Relaxed structures from a DFT study of Zn on Si's site at the 90° Shockley partial in Si (Fd-3m)

They can include metastable forms and reference structures, such as a clean host or a free molecule. Learned potentials proposed many of the starting structures, and made any amorphous part.

The defect in the dipole's cell (Si575Zn, net moment 0.1 μB), relaxed in r2SCAN:
576
Lattice="18.8602 -18.9094 0.0129 21.0645 18.9094 -0.0214 0 0 15.3992" pbc="T T T"
Si 19.657 -16.151 0.014
Si 21.842 -15.347 0.017
Si 15.072 -12.99 0.027
Si 21.742 -12.989 0.013
Si 17.293 -12.199 0.017
Si 23.927 -12.161 0.012
Si 10.542 -9.848 0.01
Si 17.265 -9.834 0.014
Si 23.901 -9.819 0.008
Si 19.49 -9.051 0.011
Si 19.52 -6.69 0.012
Si 26.128 -6.699 0.001
Si 8.26 -5.882 0.01
Si 15.072 -5.894 0.006
Si 21.747 -5.902 0.008
Si 28.341 -5.933 0.023
Si 28.384 -3.588 0.034
Si 15.169 -3.529 0.004
Si 21.851 -3.543 0.008
Si 3.685 -2.76 0.02
Si 17.443 -2.756 0.005
Si 24.084 -2.755 0
Si 17.739 -0.407 0.013
Si 1.093 0.395 0.03
Si 19.977 0.397 -0.005
Si 20.257 2.747 0.006
Si 7.344 2.789 0
Si 13.745 2.893 0.017
Si 22.505 3.541 0.006
Si 15.954 3.604 0.008
Si 36.261 3.553 -0.008
Si 29.371 5.818 0.033
Si 16.017 5.939 0.01
Si 22.618 5.9 0.005
Si 18.228 6.709 0.004
Si 24.862 6.675 0.008
Si 31.609 6.673 0.025
Si 24.895 9.042 0.004
Si 11.645 9.061 -0.009
Si 18.25 9.055 0.005
Si 13.851 9.823 0.026
Si 20.459 9.844 -0.001
Si 27.13 9.826 0.016
Si 20.427 12.198 -0.004
Si 27.105 12.202 0.002
Si 16.022 12.937 -0.01
Si 22.635 12.99 -0.004
Si 22.542 15.349 -0.007
Si 18.115 16.114 -0.008
Si 3.356 -0.401 0.081
Si 7.633 0.427 0.072
Si 34.111 2.664 0.065
Si 29.299 3.416 0.078
Si 13.827 12.156 0.059
Si 30.597 -2.849 0.161
Si 13.35 0.611 0.263
Si 31.129 -0.605 0.677
Si 11.137 0.615 1.255
Si 33.346 -0.612 1.66
Si 11.721 -3.424 1.807
Si 10.58 2.866 1.76
Si 16.358 -16.153 1.936
Si 18.549 -15.344 1.941
Si 18.427 -12.987 1.937
Si 25.027 -12.959 1.922
Si 13.873 -12.231 1.936
Si 20.633 -12.198 1.936
Si 13.906 -9.85 1.93
Si 20.598 -9.842 1.933
Si 27.189 -9.82 1.907
Si 29.407 -9.097 1.927
Si 9.43 -9.033 1.944
Si 16.138 -9.048 1.939
Si 22.805 -9.045 1.934
Si 29.401 -6.778 1.934
Si 16.173 -6.677 1.942
Si 22.831 -6.696 1.933
Si 9.434 -6.632 1.932
Si 18.418 -5.902 1.938
Si 25.044 -5.918 1.926
Si 11.688 -5.822 1.87
Si 25.128 -3.569 1.928
Si 4.837 -3.537 1.95
Si 18.521 -3.54 1.941
Si 33.748 -2.899 1.928
Si 20.77 -2.75 1.931
Si 14.058 -2.701 1.909
Si 27.585 -0.456 1.885
Si 21.045 -0.399 1.914
Si 23.315 0.388 1.865
Si 37.73 0.396 1.916
Si 23.613 2.738 1.92
Si 4.084 2.76 1.933
Si 16.967 2.755 1.938
Zn 32.611 3.4 1.9
Si 19.192 3.545 1.934
Si 25.902 3.486 1.918
Si 6.234 3.608 1.905
Si 12.714 3.729 1.922
Si 32.724 5.801 1.923
Si 19.298 5.9 1.93
Si 25.987 5.864 1.923
Si 12.737 6.036 1.932
Si 14.952 6.737 1.936
Si 21.523 6.694 1.929
Si 8.345 6.767 1.863
Si 28.268 9.027 1.939
Si 14.955 9.065 1.947
Si 21.558 9.054 1.928
Si 17.155 9.845 1.93
Si 23.783 9.842 1.927
Si 17.12 12.188 1.929
Si 23.758 12.207 1.925
Si 19.316 12.976 1.923
Si 25.982 13.005 1.928
Si 19.223 15.323 1.915
Si 21.404 16.137 1.917
Si 21.096 18.497 1.927
Si 31.593 -6.013 2.021
Si 27.339 -2.803 1.957
Si 7.06 -2.707 1.957
Si 14.531 -0.373 2.01
Si 4.485 0.412 2.001
Si 16.748 0.401 1.962
Si 30.347 2.604 2.049
Si 28.249 6.627 1.962
Si 31.573 -3.689 2.091
Si 6.796 -0.341 2.107
Si 29.756 0.33 2.316
Si 11.236 -0.342 3.463
Si 34.295 0.318 3.674
Si 9.473 3.683 3.696
Si 15.063 -13.005 3.843
Si 26.091 -9.071 3.84
Si 12.775 -9.027 3.844
Si 12.794 -6.629 3.826
Si 24.071 -2.762 3.85
Si 10.661 -2.649 3.755
Si 24.288 -0.408 3.827
Si 36.588 -0.438 3.785
Si 1.113 0.403 3.849
Si 26.502 0.366 3.778
Si 34.063 2.661 3.773
Si 13.687 2.782 3.828
Si 22.519 3.537 3.848
Si 36.233 3.536 3.826
Si 22.629 5.901 3.85
Si 9.452 6.007 3.765
Si 24.876 6.68 3.846
Si 31.605 6.664 3.828
Si 24.912 9.057 3.848
Si 27.148 12.25 3.849
Si 22.624 12.981 3.848
Si 22.524 15.337 3.843
Si 18.119 16.129 3.836
Si 19.663 -16.147 3.868
Si 21.846 -15.341 3.869
Si 21.738 -12.991 3.862
Si 17.287 -12.213 3.858
Si 23.93 -12.194 3.857
Si 10.539 -9.854 3.873
Si 23.892 -9.851 3.856
Si 17.264 -9.847 3.856
Si 19.489 -9.06 3.858
Si 19.522 -6.7 3.857
Si 26.093 -6.744 3.851
Si 28.308 -6.043 3.855
Si 15.056 -5.867 3.864
Si 21.745 -5.906 3.857
Si 8.323 -5.802 3.866
Si 28.327 -3.737 3.863
Si 21.847 -3.551 3.853
Si 34.821 -3.614 3.878
Si 15.129 -3.492 3.871
Si 8.312 -3.388 3.856
Si 3.66 -2.769 3.866
Si 17.422 -2.742 3.868
Si 3.343 -0.408 3.872
Si 17.723 -0.393 3.923
Si 13.432 0.425 3.902
Si 19.994 0.395 3.874
Si 20.269 2.747 3.857
Si 26.955 2.7 3.892
Si 7.299 2.892 3.857
Si 15.903 3.553 3.858
Si 29.362 5.812 3.91
Si 15.994 5.905 3.861
Si 18.21 6.687 3.854
Si 11.645 6.772 3.853
Si 18.239 9.037 3.852
Si 11.64 9.092 3.86
Si 13.858 9.815 3.879
Si 20.449 9.833 3.854
Si 27.151 9.858 3.856
Si 13.843 12.137 3.91
Si 20.418 12.188 3.851
Si 16.022 12.954 3.863
Si 30.461 -2.874 4.026
Si 29.275 3.408 3.961
Si 7.706 0.602 4.124
Si 29.898 -0.625 4.519
Si 9.91 0.606 5.125
Si 27.689 -0.619 5.522
Si 10.449 2.85 5.628
Si 11.712 -3.434 5.74
Si 33.416 -0.427 5.71
Si 37.709 0.393 5.705
Si 32.848 3.511 5.708
Si 32.782 5.885 5.745
Si 8.36 6.748 5.715
Si 21.111 18.507 5.744
Si 16.323 -16.159 5.783
Si 18.525 -15.353 5.789
Si 18.415 -12.995 5.786
Si 25.025 -12.944 5.796
Si 13.94 -12.208 5.773
Si 20.624 -12.207 5.787
Si 20.589 -9.851 5.786
Si 13.914 -9.831 5.766
Si 27.196 -9.829 5.761
Si 22.796 -9.061 5.78
Si 29.402 -9.066 5.795
Si 9.426 -9.035 5.795
Si 16.15 -9.049 5.78
Si 16.181 -6.682 5.778
Si 22.817 -6.715 5.782
Si 29.398 -6.744 5.803
Si 9.433 -6.639 5.792
Si 31.603 -6.004 5.844
Si 18.425 -5.906 5.781
Si 25.027 -5.946 5.776
Si 11.682 -5.83 5.765
Si 4.821 -3.554 5.782
Si 25.087 -3.611 5.779
Si 18.531 -3.548 5.781
Si 27.296 -2.901 5.769
Si 20.78 -2.753 5.781
Si 33.701 -2.792 5.778
Si 7.03 -2.709 5.773
Si 14.019 -2.695 5.819
Si 21.061 -0.404 5.793
Si 4.323 0.407 5.824
Si 16.589 0.406 5.847
Si 23.297 0.4 5.775
Si 16.954 2.748 5.786
Si 4.085 2.772 5.783
Si 23.585 2.75 5.789
Si 19.188 3.538 5.779
Si 25.852 3.525 5.79
Si 6.243 3.63 5.801
Si 12.661 3.584 5.755
Si 12.705 5.928 5.763
Si 19.296 5.897 5.779
Si 25.972 5.891 5.782
Si 14.918 6.695 5.786
Si 21.525 6.685 5.776
Si 28.231 6.66 5.803
Si 14.938 9.034 5.8
Si 21.558 9.045 5.776
Si 28.259 9.047 5.789
Si 17.146 9.815 5.778
Si 23.783 9.83 5.775
Si 17.122 12.157 5.774
Si 23.754 12.196 5.771
Si 19.309 12.982 5.774
Si 25.975 12.991 5.773
Si 19.221 15.338 5.768
Si 21.408 16.143 5.768
Si 31.578 -3.682 5.897
Si 6.531 -0.375 5.885
Si 14.267 -0.334 5.948
Si 30.624 2.68 5.859
Si 31.225 0.374 6.158
Si 9.816 -0.374 7.31
Si 26.776 0.329 7.538
Si 10.41 -2.682 7.598
Si 24.453 -0.412 7.641
Si 34.522 0.375 7.598
Si 9.47 3.676 7.587
Si 9.444 5.998 7.642
Si 19.647 -16.151 7.719
Si 21.837 -15.346 7.719
Si 15.071 -12.992 7.708
Si 21.74 -12.989 7.713
Si 17.294 -12.201 7.714
Si 23.926 -12.161 7.712
Si 10.551 -9.869 7.713
Si 17.263 -9.836 7.711
Si 23.901 -9.819 7.708
Si 12.786 -9.055 7.696
Si 19.488 -9.052 7.711
Si 26.109 -9.038 7.686
Si 12.815 -6.669 7.675
Si 19.52 -6.692 7.712
Si 26.129 -6.698 7.701
Si 8.26 -5.881 7.715
Si 15.071 -5.898 7.705
Si 21.748 -5.903 7.709
Si 28.342 -5.932 7.723
Si 28.386 -3.586 7.73
Si 34.807 -3.63 7.681
Si 8.186 -3.509 7.702
Si 15.168 -3.532 7.705
Si 21.853 -3.543 7.709
Si 3.683 -2.759 7.721
Si 17.442 -2.758 7.706
Si 24.088 -2.754 7.701
Si 17.738 -0.408 7.714
Si 36.729 -0.412 7.661
Si 1.089 0.397 7.731
Si 19.975 0.396 7.697
Si 20.254 2.746 7.71
Si 27.025 2.691 7.665
Si 34.02 2.706 7.679
Si 7.346 2.79 7.7
Si 13.745 2.894 7.717
Si 29.338 3.43 7.738
Si 22.502 3.541 7.712
Si 15.953 3.605 7.708
Si 36.225 3.554 7.688
Si 29.364 5.827 7.718
Si 16.017 5.94 7.71
Si 22.619 5.899 7.707
Si 31.613 6.635 7.689
Si 11.649 6.74 7.683
Si 18.227 6.71 7.704
Si 24.864 6.675 7.709
Si 24.895 9.042 7.706
Si 11.646 9.062 7.691
Si 18.249 9.056 7.706
Si 13.851 9.825 7.726
Si 20.458 9.846 7.701
Si 27.13 9.825 7.716
Si 20.425 12.201 7.698
Si 27.106 12.201 7.703
Si 16.022 12.943 7.689
Si 22.633 12.992 7.697
Si 22.539 15.352 7.694
Si 18.105 16.133 7.687
Si 3.353 -0.399 7.782
Si 7.633 0.428 7.772
Si 13.828 12.158 7.759
Si 30.6 -2.852 7.856
Si 13.35 0.612 7.963
Si 31.139 -0.605 8.351
Si 11.137 0.616 8.955
Si 33.342 -0.599 9.363
Si 11.721 -3.426 9.507
Si 10.581 2.867 9.46
Si 16.319 -16.148 9.637
Si 18.523 -15.343 9.64
Si 18.423 -12.987 9.637
Si 25.027 -12.958 9.622
Si 13.899 -12.258 9.637
Si 20.631 -12.198 9.636
Si 13.893 -9.864 9.63
Si 20.599 -9.841 9.633
Si 27.19 -9.819 9.607
Si 16.133 -9.064 9.639
Si 29.408 -9.095 9.627
Si 9.435 -9.05 9.644
Si 22.807 -9.042 9.634
Si 29.403 -6.775 9.634
Si 16.167 -6.687 9.641
Si 22.836 -6.692 9.632
Si 9.438 -6.642 9.632
Si 18.414 -5.909 9.638
Si 25.051 -5.91 9.626
Si 11.689 -5.826 9.57
Si 25.142 -3.557 9.628
Si 4.836 -3.537 9.65
Si 18.519 -3.545 9.641
Si 33.749 -2.891 9.627
Si 20.77 -2.753 9.631
Si 14.058 -2.703 9.609
Si 21.046 -0.401 9.614
Si 27.614 -0.428 9.585
Si 23.319 0.387 9.564
Si 37.712 0.403 9.615
Si 23.622 2.737 9.62
Si 4.084 2.76 9.631
Si 16.963 2.754 9.638
Si 32.727 3.386 9.627
Si 19.187 3.545 9.635
Si 25.92 3.485 9.617
Si 6.236 3.609 9.603
Si 12.715 3.73 9.622
Si 32.722 5.799 9.621
Si 19.298 5.9 9.63
Si 25.993 5.863 9.623
Si 12.737 6.036 9.631
Si 14.952 6.739 9.636
Si 21.523 6.694 9.63
Si 8.346 6.768 9.562
Si 28.27 9.024 9.639
Si 14.955 9.066 9.647
Si 21.557 9.054 9.628
Si 17.154 9.848 9.63
Si 23.782 9.843 9.628
Si 17.118 12.191 9.628
Si 23.758 12.208 9.625
Si 19.311 12.987 9.623
Si 25.981 13.005 9.628
Si 19.211 15.338 9.614
Si 21.397 16.142 9.616
Si 21.085 18.501 9.626
Si 31.595 -6.008 9.721
Si 27.359 -2.786 9.658
Si 7.059 -2.704 9.657
Si 14.529 -0.375 9.71
Si 4.483 0.414 9.701
Si 16.746 0.4 9.662
Si 30.381 2.646 9.733
Si 28.256 6.624 9.662
Si 31.575 -3.682 9.792
Si 6.795 -0.339 9.807
Si 29.813 0.337 10.022
Si 11.235 -0.343 11.162
Si 34.26 0.338 11.388
Si 9.473 3.683 11.395
Si 26.092 -9.069 11.539
Si 12.778 -9.034 11.549
Si 12.793 -6.634 11.525
Si 24.077 -2.76 11.549
Si 10.66 -2.649 11.454
Si 24.296 -0.406 11.525
Si 36.571 -0.418 11.488
Si 1.108 0.404 11.546
Si 26.515 0.368 11.478
Si 13.686 2.781 11.528
Si 22.518 3.537 11.542
Si 36.21 3.534 11.543
Si 22.631 5.9 11.548
Si 9.453 6.008 11.464
Si 24.879 6.679 11.545
Si 24.913 9.056 11.546
Si 20.416 12.19 11.547
Si 27.149 12.249 11.547
Si 22.623 12.983 11.547
Si 22.521 15.339 11.54
Si 18.109 16.144 11.54
Si 19.659 -16.147 11.559
Si 21.844 -15.34 11.564
Si 15.065 -13.009 11.562
Si 21.737 -12.99 11.561
Si 17.289 -12.214 11.562
Si 23.93 -12.193 11.557
Si 10.55 -9.876 11.569
Si 17.263 -9.848 11.56
Si 23.893 -9.85 11.555
Si 19.489 -9.061 11.558
Si 19.522 -6.701 11.557
Si 26.096 -6.741 11.55
Si 28.311 -6.039 11.555
Si 15.055 -5.872 11.564
Si 21.746 -5.905 11.556
Si 8.323 -5.802 11.561
Si 28.333 -3.731 11.565
Si 21.85 -3.55 11.552
Si 34.816 -3.61 11.579
Si 15.128 -3.494 11.57
Si 8.312 -3.388 11.552
Si 3.658 -2.768 11.565
Si 17.421 -2.744 11.566
Si 3.339 -0.408 11.571
Si 17.722 -0.395 11.621
Si 13.432 0.424 11.601
Si 19.993 0.395 11.571
Si 20.268 2.746 11.553
Si 26.988 2.697 11.583
Si 33.989 2.7 11.551
Si 7.3 2.892 11.556
Si 15.901 3.553 11.558
Si 29.359 5.818 11.623
Si 15.994 5.905 11.56
Si 31.613 6.624 11.567
Si 18.209 6.687 11.553
Si 11.645 6.773 11.552
Si 18.238 9.037 11.55
Si 11.64 9.092 11.559
Si 13.858 9.817 11.578
Si 20.447 9.835 11.552
Si 27.153 9.855 11.557
Si 13.842 12.139 11.61
Si 16.02 12.957 11.562
Si 30.467 -2.868 11.729
Si 29.332 3.42 11.693
Si 7.707 0.603 11.823
Si 29.913 -0.615 12.237
Si 9.91 0.606 12.823
Si 27.694 -0.614 13.227
Si 10.448 2.85 13.328
Si 11.711 -3.434 13.438
Si 33.416 -0.433 13.427
Si 37.708 0.392 13.407
Si 8.359 6.748 13.414
Si 21.111 18.505 13.445
Si 16.334 -16.158 13.476
Si 18.532 -15.353 13.484
Si 18.417 -12.994 13.49
Si 25.025 -12.944 13.495
Si 13.942 -12.207 13.491
Si 20.626 -12.206 13.488
Si 20.59 -9.85 13.486
Si 13.915 -9.831 13.474
Si 27.196 -9.829 13.46
Si 22.798 -9.059 13.479
Si 29.401 -9.066 13.494
Si 9.426 -9.036 13.486
Si 16.151 -9.048 13.483
Si 16.181 -6.681 13.479
Si 22.818 -6.713 13.482
Si 29.398 -6.745 13.503
Si 9.433 -6.639 13.482
Si 31.602 -6.003 13.545
Si 18.425 -5.906 13.481
Si 25.029 -5.944 13.476
Si 11.682 -5.831 13.463
Si 4.821 -3.554 13.48
Si 25.09 -3.608 13.479
Si 18.532 -3.548 13.479
Si 27.3 -2.897 13.47
Si 20.781 -2.753 13.478
Si 33.701 -2.796 13.486
Si 7.03 -2.71 13.47
Si 14.019 -2.695 13.518
Si 21.061 -0.403 13.489
Si 4.323 0.407 13.521
Si 16.589 0.406 13.545
Si 23.298 0.4 13.471
Si 16.954 2.748 13.484
Si 4.086 2.771 13.479
Si 23.59 2.75 13.477
Si 19.188 3.538 13.476
Si 25.859 3.523 13.477
Si 6.242 3.63 13.498
Si 12.661 3.583 13.455
Si 12.705 5.928 13.463
Si 19.296 5.897 13.477
Si 25.975 5.889 13.482
Si 32.786 5.882 13.507
Si 14.917 6.695 13.485
Si 21.525 6.685 13.473
Si 28.233 6.658 13.521
Si 14.938 9.034 13.5
Si 21.558 9.045 13.473
Si 28.26 9.046 13.489
Si 17.146 9.815 13.476
Si 23.783 9.83 13.473
Si 17.122 12.156 13.472
Si 23.754 12.196 13.468
Si 19.309 12.981 13.47
Si 25.975 12.991 13.47
Si 19.221 15.336 13.463
Si 21.408 16.143 13.468
Si 31.577 -3.681 13.603
Si 6.531 -0.375 13.582
Si 14.267 -0.335 13.647
Si 30.63 2.682 13.625
Si 32.858 3.509 13.557
Si 31.232 0.373 13.89
Si 9.816 -0.374 15.009
Si 26.765 0.329 15.241
Si 10.41 -2.682 15.296
Si 24.447 -0.413 15.338
Si 34.558 0.355 15.302
Si 9.468 3.675 15.287
Si 9.444 5.997 15.341
Si 12.784 -9.048 15.4
Si 26.108 -9.039 15.385
Si 12.816 -6.665 15.374
Si 34.812 -3.638 15.383
Si 8.186 -3.509 15.398
Si 36.748 -0.439 15.368
Si 27.003 2.693 15.361
Si 11.648 6.739 15.383
